Task: estimate the r²SCAN result for an In atom (bonded to 6 O; to 5 O without the defect; 3.63 Å from the defect) at an O vacancy (charge +2; the missing O was bonded to 4 In; nearest metals In at 2.2 Å, In at 2.3 Å, In at 2.3 Å, In at 2.5 Å and In at 3.6 Å) in amorphous In-Ga oxide (In:Ga = 2:1) (remark: such values missed their lab check, which had only other elements; a learned potential made the glass).
Answer: ¹¹⁵In quadrupole coupling C_Q (eQV_zz/h) 211 MHz and asymmetry parameter η of the electric field gradient tensor 0.42

Q: What does LAK on r²SCAN geometries give for an In atom (neighbours O at 2.06, 2.13, 2.25 and 2.54 Å; H at 1.71 Å; nearest metal Zn at 3.05 Å; 1.71 Å from the defect) at an O vacancy with one H 2.8 Å away (charge -1; as H on metal; the missing O was bonded to 4 In; the metals nearest to the vacant site are In at 1.7 Å, In at 2.0 Å, In at 2.2 Å, In at 2.4 Å and Ga at 3.4 Å) in In-Ga-Zn oxide (amorphous, 3:2:1 metal atomic ratio) (remark: such values missed their lab check, which had only other elements; a learned potential made the glass; it may ionize in a larger cell; metals trap two of the electrons, and in HSE06 such forms are almost never as stable as charge +1)?
A: The ¹¹⁵In quadrupole coupling C_Q (eQV_zz/h) is -519 MHz and the asymmetry parameter η of the electric field gradient tensor is 0.36.

Task: estimate the r²SCAN with semicore states result for an In atom (bonded to 4 O at 2.06 to 2.15 Å) in amorphous In-Zn-O with In:Zn = 2:1 (undefected host, quenched structure no. 4) (remark: such values missed their lab check, which had only other elements; a learned potential made the glass).
Answer: ¹¹⁵In quadrupole coupling C_Q (eQV_zz/h) 210 MHz

Task: estimate the LAK on r²SCAN geometries result for an In atom (bonded to 5 O; 3.88 Å from the defect) at an O vacancy with one H 2.8 Å away (charge -1; as H on metal; the missing O was bonded to 2 In and 1 Zn; the metals nearest to the vacant site are In at 1.8 Å, Zn at 1.9 Å, In at 2.5 Å, Zn at 2.7 Å and In at 3.6 Å) in amorphous In-Zn-O with In:Zn = 5:1 (remark: such values missed their lab check, which had only other elements; a learned potential made the glass; it may ionize in a larger cell; metals trap two of the electrons, and in HSE06 such forms are almost never as stable as charge +1).
Answer: ¹¹⁵In quadrupole coupling C_Q (eQV_zz/h) 229 MHz

Q: What does HSE06 on r²SCAN geometries give for an In atom (bonded to 5 O; 2.68 Å from the defect) at interstitial H (charge -1; as a hydroxyl; nearest metals In at 2.7 Å, Zn at 2.7 Å, Ga at 2.8 Å, Zn at 2.8 Å and Zn at 3.3 Å) in In-Ga-Zn oxide (amorphous, 5:1:6 metal atomic ratio) (remark: such values missed their lab check, which had only other elements; a learned potential made the glass; it may ionize in a larger cell; metals trap two of the electrons, and in HSE06 such forms are almost never as stable as charge +1)?
A: The ¹¹⁵In quadrupole coupling C_Q (eQV_zz/h) is 113 MHz.

Task: estimate the r²SCAN with semicore states result for an In atom (bonded to 5 O at 2.05 to 2.16 Å) in amorphous In2O3 (defect-free, quenched sample 6) (remark: such values missed their lab check, which had only other elements; a learned potential made the glass).
Answer: ¹¹⁵In quadrupole coupling C_Q (eQV_zz/h) -142 MHz

Task: estimate the r²SCAN result for an In atom (bonded to 6 O; 3.93 Å from the defect) at an O vacancy holding one H (charge -1; as H on metal; the missing O was bonded to 2 Ga and 1 Zn; nearest metals Ga at 1.5 Å, Ga at 1.5 Å, Zn at 2.1 Å, Zn at 3.5 Å and Zn at 3.6 Å) in In-Ga-Zn oxide (amorphous, 1:4:1 metal atomic ratio) (remark: such values missed their lab check, which had only other elements; a learned potential made the glass; metals trap two of the electrons, and in HSE06 such forms are almost never as stable as charge +1; the sign means little, as η is near 1).
Answer: ¹¹⁵In quadrupole coupling C_Q (eQV_zz/h) -191 MHz and asymmetry parameter η of the electric field gradient tensor 0.99

Q: What does HSE06 on r²SCAN geometries give for an In atom (neighbours O at 2.06, 2.09, 2.12, 2.19 and 2.44 Å; nearest metal Ga at 3.40 Å; 2.34 Å from the defect) at an O vacancy (charge +2; the missing O was bonded to 2 In and 2 Zn; nearest metals In at 2.3 Å, In at 2.6 Å, Zn at 2.7 Å, Zn at 3.0 Å and Zn at 3.1 Å) in In-Ga-Zn oxide (amorphous, 2:1:3 metal atomic ratio) (remark: such values missed their lab check, which had only other elements; a learned potential made the glass; the sign means little, as η is near 1)?
A: The ¹¹⁵In quadrupole coupling C_Q (eQV_zz/h) is -152 MHz and the asymmetry parameter η of the electric field gradient tensor is 0.96.

Task: estimate the HSE06 on r²SCAN geometries result for an In atom (with a share of the trapped electrons; neighbours O at 2.15, 2.15, 2.16 and 2.32 Å; nearest metal Ga at 2.96 Å; 1.74 Å from the defect) at an O vacancy (charge 0; the missing O was bonded to 3 In and 1 Ga; nearest metals In at 1.7 Å, Ga at 1.8 Å, In at 2.2 Å, In at 2.6 Å and Ga at 3.0 Å) in amorphous In-Ga-O with In:Ga = 1:1 (remark: such values missed their lab check, which had only other elements; a learned potential made the glass).
Answer: ¹¹⁵In quadrupole coupling C_Q (eQV_zz/h) 161 MHz and asymmetry parameter η of the electric field gradient tensor 0.52

Task: estimate the HSE06 on r²SCAN geometries result for an In atom (bonded to 5 O; to 6 O without the defect; 2.15 Å from the defect) at an O vacancy (charge +2; the missing O was bonded to 4 In; nearest metals In at 2.2 Å, In at 2.4 Å, In at 2.6 Å, Ga at 2.7 Å and In at 2.8 Å) in In-Ga-Zn oxide (amorphous, 2:3:1 metal atomic ratio) (remark: such values missed their lab check, which had only other elements; a learned potential made the glass).
Answer: ¹¹⁵In quadrupole coupling C_Q (eQV_zz/h) -339 MHz

Task: estimate the r²SCAN with semicore states result for an In atom (bonded to 6 O at 2.08 to 2.47 Å) in amorphous In-Zn oxide (In:Zn = 1:1) (defect-free, quenched sample 5) (remark: such values missed their lab check, which had only other elements; a learned potential made the glass).
Answer: ¹¹⁵In quadrupole coupling C_Q (eQV_zz/h) 243 MHz

Q: What does LAK on r²SCAN geometries give for an In atom (bonded to 5 O; 3.53 Å from the defect) at an O vacancy (charge 0; the missing O was bonded to 2 In and 1 Ga; nearest metals Ga at 1.5 Å, In at 1.6 Å, In at 2.3 Å, In at 3.2 Å and In at 3.5 Å) in In-Ga-Zn oxide (amorphous, 10:1:1 metal atomic ratio) (remark: such values missed their lab check, which had only other elements; a learned potential made the glass)?
A: The ¹¹⁵In quadrupole coupling C_Q (eQV_zz/h) is -216 MHz.

Q: What does r²SCAN with semicore states give for an In atom (bonded to 5 O at 2.01 to 2.24 Å) in amorphous In-Ga oxide (In:Ga = 3:1) (defect-free, quenched sample 7) (remark: such values missed their lab check, which had only other elements; a learned potential made the glass; the sign means little, as η is near 1)?
A: The ¹¹⁵In quadrupole coupling C_Q (eQV_zz/h) is 292 MHz.

Q: What does LAK on r²SCAN geometries give for an In atom (bonded to 5 O; 3.80 Å from the defect) at an O vacancy with one H 2.3 Å away (charge -1; as H on metal; the missing O was bonded to 2 In and 2 Zn; the metals nearest to the vacant site are Zn at 1.6 Å, In at 1.8 Å, Zn at 1.9 Å, In at 2.3 Å and Ga at 3.4 Å) in amorphous InGaZnO4 (cooled at 270 K/ps) (remark: such values missed their lab check, which had only other elements; a learned potential made the glass; it may ionize in a larger cell; metals trap two of the electrons, and in HSE06 such forms are almost never as stable as charge +1)?
A: The ¹¹⁵In quadrupole coupling C_Q (eQV_zz/h) is 311 MHz.

Task: estimate the r²SCAN result for an In atom (bonded to 5 O; 3.72 Å from the defect) at interstitial H (charge -1; as H on metal; nearest metals In at 1.8 Å, In at 2.0 Å, Ga at 3.2 Å, Zn at 3.3 Å and Ga at 3.5 Å) in In-Ga-Zn oxide (amorphous, 3:1:1 metal atomic ratio) (remark: such values missed their lab check, which had only other elements; a learned potential made the glass; usually not the lowest form at this charge).
Answer: ¹¹⁵In quadrupole coupling C_Q (eQV_zz/h) -233 MHz and asymmetry parameter η of the electric field gradient tensor 0.10

Task: estimate the r²SCAN result for an In atom (bonded to 6 O; 3.07 Å from the defect) at interstitial H (charge +1; as a hydroxyl; nearest metals Zn at 2.4 Å, Zn at 2.4 Å, Zn at 2.6 Å, Zn at 2.6 Å and In at 2.6 Å) in amorphous In-Zn-O with In:Zn = 1:3 (remark: such values missed their lab check, which had only other elements; a learned potential made the glass).
Answer: ¹¹⁵In quadrupole coupling C_Q (eQV_zz/h) 240 MHz and asymmetry parameter η of the electric field gradient tensor 0.87